Computed values

amorphous 2:1:3 indium-gallium-zinc oxide, O atom (bonded to 3 In and 1 Zn; 2.82 Å from the defect) at an O vacancy (charge 0; the missing O was bonded to 2 In, 1 Ga and 1 Zn; nearest metals In at 1.7 Å, Zn at 1.9 Å, Ga at 2.1 Å, In at 2.7 Å and Zn at 3.7 Å) by LAK on r2SCAN geometries (remark: such values missed their lab check; a learned potential made the glass) → quadrupole coupling C_Q of ¹⁷O 4.45 MHz
amorphous gallium-zinc oxide (5:1 Ga:Zn), O atom (bonded to 2 Ga and 1 Zn at 1.82 to 2.02 Å), quenched structure 3, no defects by r2SCAN with semicore states (remark: such values missed their lab check; a learned potential made the glass) → quadrupole coupling C_Q of ¹⁷O 6.59 MHz
amorphous In-Zn oxide (In:Zn = 2:1), O atom (bonded to 2 In and 2 Zn; 3.57 Å from the defect) at interstitial H (charge -1; as a hydroxyl; nearest metals In at 2.6 Å, In at 2.8 Å, In at 2.8 Å, In at 2.8 Å and In at 3.2 Å) by HSE06 on r2SCAN geometries (remark: such values missed their lab check; a learned potential made the glass; it may ionize in a larger cell; metals trap two of the electrons, and in HSE06 such forms are almost never as stable as charge +1; includes a lasting rearrangement of the glass) → quadrupole coupling C_Q of ¹⁷O -2.80 MHz
amorphous indium-gallium oxide (1:2 In:Ga), O atom (bonded to 3 In and 1 Ga at 1.93 to 2.33 Å), quenched structure 8, no defects by r2SCAN with semicore states (remark: such values missed their lab check; a learned potential made the glass) → quadrupole coupling C_Q of ¹⁷O 2.38 MHz
amorphous In-Ga oxide (In:Ga = 2:1), O atom (bonded to 4 In at 2.07 to 2.42 Å), defect-free, quenched sample 5 by LAK on r2SCAN geometries (remark: such values missed their lab check; a learned potential made the glass) → quadrupole coupling C_Q of ¹⁷O -3.27 MHz
amorphous indium-gallium oxide (1:5 In:Ga), O atom (bonded to 3 Ga at 1.81 to 1.94 Å) (the higher in coupling of 2 such), quenched structure 3, no defects by r2SCAN with semicore states (remark: such values missed their lab check; a learned potential made the glass) → quadrupole coupling C_Q of ¹⁷O 6.38 MHz
amorphous indium-gallium oxide (1:1 In:Ga), O atom (bonded to 2 In and 1 Ga; 1.54 Å from the defect) at interstitial H (charge -1; as a hydroxyl; nearest metals Ga at 2.4 Å, Ga at 2.6 Å, Ga at 2.6 Å, In at 2.7 Å and In at 3.4 Å) by r2SCAN (remark: such values missed their lab check; a learned potential made the glass; metals trap two of the electrons, and in HSE06 such forms are almost never as stable as charge +1) → quadrupole coupling C_Q of ¹⁷O 3.35 MHz, field-gradient asymmetry η 0.49
amorphous indium-gallium oxide (3:1 In:Ga), O atom (bonded to 3 In and 1 Ga at 1.89 to 2.37 Å), quenched structure 7, no defects by r2SCAN with semicore states (remark: such values missed their lab check; a learned potential made the glass) → quadrupole coupling C_Q of ¹⁷O 4.07 MHz